TaW₃S₈ (Pmm2)
functional: GFN1-xTB (tight binding)
volume: 16.8 Å3/atom

GaAl₃B₂P₆ (Cm), ε_biax = -1.5% in the (100) plane
functional: PET-MAD-S 1.6 (machine-learned potential)
volume: 16.9 Å3/atom